Computed values

| Formula | Symmetry | Case | Method | Remark | Result |
|---|---|---|---|---|---|
| CH3CH* decomposition to CH3* + CH* on an Si-terminated IrSi(011) slab with axes labelled so that b < a < c | - | - | optB88-vdW//rev-vdW-DF2 | not checked against measurements | energy change of the surface reaction, each species adsorbed on its own 0.33 eV |
| single Cu adatom at an Co-substituted A-type step of Cu(111), with every second edge atom replaced by Co | - | - | transition-state theory on PBEsol | the same calculation in r2SCAN+rVV10 missed its lab check on barriers; the added element's arrangement is assumed | hopping rate per path along the step edge, at its foot, at 25 °C 300000 s⁻¹; hopping rate per path along the step edge, at its foot, at 100 °C 8.2e+06 s⁻¹; hopping rate per path along the step edge, at its foot, at 250 °C 3.5e+08 s⁻¹; hopping rate per path along the step edge, at its foot, at 400 °C 2.8e+09 s⁻¹ |
| α-cristobalite SiO2(101) with 4.9 single silanols per nm² | - | band of the O-C stretch of CH3 bonded to O (mixed with the skeletal bend at Si bonded to C and three O; 2 modes per cell) at the reacting site after the step O-H* + SiPh(OMe)3 → O-SiPh(OMe)2* + MeOH, 1.6 nm² cell | DFT-PBEsol | not checked against measurements; the product may have lower forms | IR intensity per cell from the dynamic dipole normal to the surface 130 km/mol |
| CuAu-ordered GaAlAs2 | P-4m2 | interstitial Mg, an ordered alloy | DFT-HSE06 | a further charge may be stable; a lower state may be missing; this method missed its lab check | maximum stable charge state 2 e |
| otherwise Cl-saturated Si(001)(2×1) | - | reaction H2S(g) → SH* + H* (dissociative adsorption) at the two atoms of one dimer (bare Si and bare Si), A = 2.36 nm² per surface cell | HSE06-D3(BJ)//r²SCAN+rVV10 | not checked against measurements | adsorption energy of the reactant before it reacts (negative values mean binding) -1.28 eV; reaction energy relative to the separated reactants -2.82 eV |
| polar orthorhombic (Pca21) ZrO2 with Sm on 6.25% of the cation sites and compensating vacancies on 1.56% of the O sites | - | fully relaxed, single Zr30Sm2O63 SQS | DFT (LDA) | - | mean static relative permittivity at constant strain 25.3; static dielectric constant along the long a axis at fixed strain 21.3; static dielectric constant along b at fixed strain 26.7; κ along the polar axis c (static, fixed strain) 28.0 |
| Ta(HCl)(NH)Cl on N-terminated ε-TaN(10-11) | - | - | rev-vdW-DF2 | some starts fell apart, so it may be short-lived | intra-adsorbate N–H bond length 1.03 Å |
| isolated neutral Ti–Lu atom pair | - | lowest state found, φ defined by V(r) = (Z_1Z_2e²/4πε_0r)φ(r) | scalar-relativistic r²SCAN | not checked against measurements | screening function Φ(R = 0.7 Å) 0.0190; screening function Φ(R = 0.8 Å) 0.0126; screening function Φ(R = 0.9 Å) 0.00836 |
| gas-phase dissociative electron attachment e⁻ + FeCpCl → FeCl⁻ + Cp | - | - | B2GP-PLYP-D3(BJ)//ωB97X-D3(BJ) | not checked against measurements | E_th (thermochemical, 0 K) 2.28 eV |
| electron-attachment-induced fragmentation of vapor-phase RuH2F2 into RuH2F⁻ and neutral F | - | - | ωB97M-V//ωB97X-D3(BJ) | not checked against measurements | E_th (thermochemical, 0 K) 2.65 eV |
| free-standing Al2O3(100) (θ parent phase, C2/m, thickness of 6 cation layers) | - | indexing cell 11.8 × 2.9 × 5.6 Å, surface cell 2×1, HF coverage per face: 3 per 33 Å² | one-shot HSE06 on r²SCAN+rVV10 orbitals and geometries | not checked against measurements; some molecules are loosely bound and turn easily; sensitive to the arrangement of H; the k-mesh can miss a band edge | average bulk-based EA of the two surfaces 2.33 eV |
| HBr on GaN(0001) with the top Ga atoms 75% OH- and 25% H2O-covered | - | intact molecule, surface coverage 0.95 nm^-2 | ωB97M-V//r²SCAN+rVV10 | not checked against measurements; the slab has an unscreened polarization field; the surface is metastable, as it has a lower form; at best metastable, as a reacted form is lower in r2SCAN+rVV10 | E_ad (negative values indicate attraction to the surface) -0.19 eV |
| gaseous VCl4⁻ | - | triplet, anion of: vanadium tetrachloride | ωB97X-D3(BJ) | - | central atom–ligand distance d(V–Cl) 2.235 Å; min ∠Cl-V-Cl 109 degrees; maximum Cl–V–Cl valence angle 110 degrees |
| CaSi2 | R-3m | Ca vacancy | DFT-PBEsol | the same calculation in r2SCAN missed its lab check on diffusion in compounds | effective defect formation energy in the stoichiometric compound at 300 °C 1.04 eV |
| Al2Ti | Cmmm | with the a axis shorter than b | RPBE | not checked against measurements | Sharvin conductance per unit area through the (001) plane 0.322 ×10¹⁵ S/m²; Sharvin conductance per unit area through the (100) plane 0.461 ×10¹⁵ S/m²; Sharvin conductance per unit area through the (010) plane 0.384 ×10¹⁵ S/m²; Sharvin conductance per unit area through the (110) plane 0.448 ×10¹⁵ S/m²; Sharvin conductance per unit area through the (101) plane 0.415 ×10¹⁵ S/m²; Sharvin conductance per unit area through the (011) plane 0.327 ×10¹⁵ S/m² |
| vitreous Zr2Al2O7 | - | reaction Al-O + NH3 → Al-NH2 + H-O of one molecule with one Al-O bond, for cleavage of one 1.79 Å bond chosen for its low final-state energy, with attack on Al bound to 4 O and the leaving O bridging 2 Al and 1 Zr at 112° and 135° to the cleaved bond | rev-vdW-DF2 on r²SCAN+rVV10 geometries | barely checked against measurements; a learned potential made the glass; other bonds change too; probably about 0.2 eV too low, to judge by coupled cluster on molecules; the search is unsure in glasses with a metal; includes the molecule's move from another atom, where it may react more easily; the attacked bond doesn't fully break | barrier to reaction from the molecule's energetically most favourable state beside the bond 1.05 eV |
| adlayer of Me-amd on Ni-terminated δ-Ni2Si(100) (axes b < a < c) | - | 1.57 nm² cell, Me-amd: N,N'-dimethylacetamidinate | r²SCAN+rVV10//rev-vdW-DF2 | not checked against measurements; the surface itself rearranges; a forced packing, past saturation | mean formation energy per adsorbate at 4.5 per nm², referenced to CH4(g), NH3(g) and H2(g) 4.43 eV; mean formation energy per adsorbate at 5.1 per nm², referenced to CH4(g), NH3(g) and H2(g) 5.16 eV |
| amorphous indium-zinc oxide (1:1 In:Zn) | - | O atom (bonded to 4 In; 3.28 Å from the defect) at interstitial H (charge -1; as a hydroxyl; nearest metals In at 2.7 Å, In at 2.7 Å, In at 2.9 Å, In at 3.1 Å and Zn at 3.1 Å) | DFT-r2SCAN | not checked against measurements; a learned potential made the glass; it may ionize in a larger cell; metals trap two of the electrons, and in HSE06 such forms are almost never as stable as charge +1; includes a lasting rearrangement of the glass; without the cell's charged background, about 0.2 eV higher per unit of positive charge; with the core hole its sign may differ | initial-state O 1s binding energy relative to the average for oxygen in the defect-free film 0.05 eV; O 1s binding energy shift in the initial-state approximation, relative to the same atom without the defect -0.12 eV |
| 4H-SiC(0001), with one OH on each top Si atom | - | reaction OH* + BuSH → SBu* + H2O (BuSH = butanethiol), 0.98 nm² cell | optB88-vdW//r²SCAN+rVV10 | not checked against measurements; on the hexagonally stacked one of this polytype's two terraces | ΔE, separated reactants → adsorbed products 0.43 eV; overall energy change of reaction from isolated reactants to isolated products 0.78 eV; desorption energy of the gaseous by-product 0.34 eV |
| third transition state in the aqueous cleavage of the Si-O bond of Si(OSi(OH)3)F2-OSi(OH)3 (a cluster model of SiO2) by HF | - | 3 further explicit waters, etchant at 1 mol/L, associative path; at this point: Si-O breaks | B3LYP-D4/C-PCM | - | Si–O_LG distance (LG: leaving group) 2.228 Å; imaginary frequency magnitude 147 cm-1 |
| the reaction Mo(PhEt)2* + O* → Mo(PhEt)* + cyclo[C(CH2CH3)(O)CHCHCHCHCH]* on Mo(321) | - | PhEt: ethylbenzene | optB88-vdW//rev-vdW-DF2 | this method puts whole depositions too far uphill | energy change of the surface reaction, each species adsorbed on its own 1.15 eV |
| Al3Zr | #139 | stoichiometric, D0_23 structure | RPBE + transition-state theory with r²SCAN vibrations | the same calculation in r2SCAN missed its lab check on diffusion in compounds; a lower path may exist | local Arrhenius slope −k_B ∂ln D/∂(1/T) at 300 °C for net-transport, non-tracer D of Zr within the basal plane 3.89 eV; base-10 logarithm of the in-plane (basal) diffusion coefficient of Zr for net transport rather than tracer motion, in cm²/s, at 100 °C -53.5; base-10 logarithm of the in-plane (basal) diffusion coefficient of Zr for net transport rather than tracer motion, in cm²/s, at 300 °C -35.2; base-10 logarithm of the in-plane (basal) diffusion coefficient of Zr for net transport rather than tracer motion, in cm²/s, at 400 °C -30.1 |
| P substitutional at the Se site of freestanding single-layer 1T-PtSe2 | - | - | r²SCAN+rVV10 | a lower bound, as the guest's own compounds aren't counted; not checked against measurements | E_form (neutral), Pt-rich, P from black P 0.39 eV; E_form (neutral), Se-rich, P from black P 0.92 eV |
| reaction Ru(CH2CHCHCH2)(PhEt)* + O* → Ru(cyclo[C(CH2CH2)CHCHCHCHCH])(CH2CHCHCH2)* + OH* on Ru(10-15) | - | PhEt: ethylbenzene | r²SCAN+rVV10//rev-vdW-DF2 | this method puts whole depositions too far uphill; a bond is so stretched that an adsorbate may be little more than its pieces | energy change of the surface reaction, each species adsorbed on its own -1.15 eV |
| polar orthorhombic (Pca21) HfO2 with Nd on 6.25% of the cation sites and compensating vacancies on 1.56% of the O sites | - | (001) thin film under +2% epitaxial strain, equal biaxial, one Hf30Nd2O63 SQS supercell, single-domain, Cartesian 1 along the longest lattice vector of the polar cell, 3 along +P with fluorite as the zero of polarization | DFT-r2SCAN | not checked against measurements | piezoelectric modulus e33 -2.25 C/m2; piezoelectric modulus e31 -3.86 C/m2; piezoelectric modulus e32 -2.13 C/m2; piezoelectric modulus e15 -0.81 C/m2; piezoelectric modulus e24 0.28 C/m2 |
| NbSi2 | #180 | Nb-rich by 0.2 at.% | r²SCAN + transition-state theory with r²SCAN vibrations | this method missed its lab check on diffusion in compounds; a lower path may exist | local Arrhenius slope −k_B ∂ln D/∂(1/T) at 300 °C for net-transport, non-tracer D of whole formula units within the basal plane 2.32 eV; log10 D of whole formula units (D in cm²/s, net transport, not tracer) at 100 °C, perpendicular to the c axis -35.4; log10 D of whole formula units (D in cm²/s, net transport, not tracer) at 300 °C, perpendicular to the c axis -24.4; log10 D of whole formula units (D in cm²/s, net transport, not tracer) at 400 °C, perpendicular to the c axis -21.4; in-plane (basal) D_0 of the net-transport diffusivity of complete formula units, not tracer 0.0001 cm²/s; ΔV* of the net-transport diffusivity of whole formula units (not tracer), in the basal plane 0.23 atomic volumes |
| tetragonal PbTiO3 | #99 | In at the Ti position | DD-RSH-CAM | this method missed its lab check on levels | emission linewidth at room temperature for electron capture by the 0 charge state 0.57 eV |
| aqueous cleavage of the Sn-O bond of Sn(OH)3-OIn(OH)2(H2O) (a cluster model of an oxide of In, Ga, Zn or Sn, such as IGZO or ITO) by HF2⁻ | - | 3 added explicit waters, c(etchant) = 1 mol/L, via initial addition of the new group to the metal | ωB97M-V/SMD//B3LYP-D4 | this method missed its lab check; includes the metal's uptake of water; the metal may hold too few waters; forms with a further bridge, which can be much lower, were left out | electronic energy change on forming the reactant complex from the isolated reactants -171.3 kJ mol⁻¹; ΔE_elec of TS1 (Sn–F formation, H transfer) vs. separated reactants -140.7 kJ mol⁻¹; relative electronic energy of IM1 with the bond uncleaved and a new non-water group on the metal center (separated reactants as zero) -206.5 kJ mol⁻¹; second-transition-state electronic energy ΔE measured from the isolated reactants (Sn–F bond making) -154.1 kJ mol⁻¹; electronic energy change from separated reactants to the second intermediate, in which the metal has gained a ligand other than water and the bond is still intact -219.2 kJ mol⁻¹; electronic energy of the third transition state (Sn–O bond breaking) with respect to the separated reactants -166.5 kJ mol⁻¹ |
| Cu2O(100) with 5.6 bridging OH per nm² (a model of copper's native oxide) | - | reaction OH* + H2 → H* + H2O, 1.43 nm² cell, gas at 10 Pa | transition-state theory on HSE06-D3(BJ)//r²SCAN+rVV10 | r2SCAN+rVV10 missed its lab check on barriers | log10 of the net turnover frequency in s⁻¹ at 150 °C, neglecting competing reactions -8.8; log10 of the net turnover frequency in s⁻¹ at 250 °C, neglecting competing reactions -6.5; log10 of the net turnover frequency in s⁻¹ at 350 °C, neglecting competing reactions -5.0; log10 of the net turnover frequency in s⁻¹ at 450 °C, neglecting competing reactions -3.8 |
| amorphous InGaZnO4 (cooled at 3 K/ps) | - | Zn atom (neighbours O at 1.89, 1.94, 2.11 and 2.13 Å; nearest metal Ga at 2.73 Å; 3.78 Å from the defect) at an O vacancy (charge +2; the missing O was bonded to 2 Ga and 1 Zn; nearest metals Ga at 1.9 Å, Zn at 1.9 Å, Ga at 2.0 Å, Zn at 3.2 Å and Zn at 3.3 Å) | LAK on r²SCAN geometries | such values missed their lab check; a learned potential made the glass | ⁶⁷Zn NMR quadrupolar coupling parameter C_Q -27.2 MHz; η (EFG) 0.80 |
| N on O's site in amorphous Ga-Zn oxide (Ga:Zn = 1:1) | - | at an O site originally bonded to Ga at 1.83 Å, Ga at 1.84 Å, Zn at 1.98 Å | HISS | a learned potential made the glass; not checked against measurements, and a related check on crystals missed; a single hole may be bound too weakly; one site in one model | defect correlation energy U_eff 1.72 eV |
| gas-phase reaction PbEt2 → PbEt + Et | - | - | a collision-limit estimate on CCSD(T)//PBE0-D3(BJ) | not checked against measurements | log10(k∞,max/s⁻¹) at 200 °C 1.3; log10(k∞,max/s⁻¹) at 300 °C 4.5; log10(k∞,max/s⁻¹) at 400 °C 6.8 |